## RbAlTiO4 (P6_3)
r²SCAN+rVV10 results
net magnetic moment μ: 0.00 μB/atom

## La3ScO6 (R-3)
DFT (r2SCAN) results
shear modulus G: 45 GPa
Young's modulus: 121 GPa

## LaAuO2 (R-3m)
DFT (r2SCAN) results
ΔHf: -2.37 eV/atom

## scheelite LuVO4, (211) face
DFT (r2SCAN) results
surface energy per unit area: 1.06 J/m^2

## Nb2MoBC2 (Cmcm)
DFT (r2SCAN) results
average volume per atom: 11.0 Å³ per atom

## SrMo4Re2Se8 (P-1)
DFT (r2SCAN) results
ρ: 7.55 g/cm³
energy of cohesion: 4.80 eV/atom

## Er5Pd2Au (P4/ncc)
DFT (r2SCAN) results
ρ: 10.84 g/cm³
energy relative to the most stable decomposition products: 29 meV/atom
DOS(EF): 0.77 per eV per atom

## CaTaSiO4N (C2/c)
DFT (r2SCAN) results
B0: 130 GPa

## La2Pt5Bi3 (Ibam), (101) face
DFT (r2SCAN) results
work function φ: 4.00 eV

## Cu2NiSiS4 (Fmm2), (010) face
RPBE results
E_ads(H) from RPBE: -0.08 eV

## Pd3Hg2Se (Cmcm)
DFT (r2SCAN) results
ρ: 11.80 g/cm³
energy relative to the most stable decomposition products: 195 meV/atom
energy of cohesion: 2.71 eV/atom
DOS(EF): 0.54 per eV per atom

## SrCaSi (Pnma)
DFT (r2SCAN) results
r2SCAN high-frequency relative permittivity: 12.15

## Li3V(SO4)3 (P-1)
hybrid DFT (HSE06) results
calculated smallest direct gap: 3.19 eV

## Ti4NiGa10Ge (I4/mmm), (211) face, spin-paired calculation
DFT (r2SCAN) results
surface energy per unit area: 1.05 J/m^2

## Co9S4 (I4/m)
DFT (r2SCAN) results
shear modulus G: 48 GPa
Young's modulus: 116 GPa

## CsSc3In2Se6 (P-1)
DFT (r2SCAN) results
static relative permittivity εr screening a point charge: 15.5

## YBeAlO4 (Pnma)
hybrid DFT (HSE06) results
calculated smallest direct gap: 6.59 eV
calculated Eg^SOC: 6.59 eV

## orthorhombic Ag2CrO4
DFT (r2SCAN) results
ΔHf: -1.17 eV/atom
measured: formation enthalpy = -731.74 kJ/mol (298 K)

## Ni3InAs (Pbcm)
DFT (r2SCAN) results
average volume per atom: 13.7 Å³ per atom

## SeO2 (Pbca)
G0W0 with spin-orbit coupling results
calculated bandgap energy: 4.20 eV

## Sr3Sc4O9 (R3)
DFT (r2SCAN) results
average volume per atom: 13.7 Å³ per atom

## Li2HoYTe4 (P2/m)
r²SCAN+rVV10 results
B0: 41 GPa

## Th8FeCo6NiSb8 (F-43m)
r²SCAN+rVV10 results
calculated bandgap energy: 0.55 eV

## S3O9 (R3m)
DFT (r2SCAN) results
B0: 5 GPa